First-principles data

Task: estimate the SevenNet-l3i5 (machine-learned potential) result for Ba2LuO3F (P4/nmm).
Answer: minimum optical phonon frequency ω<sub>min</sub> at the Γ point (imaginary modes negative) 36.09 cm-1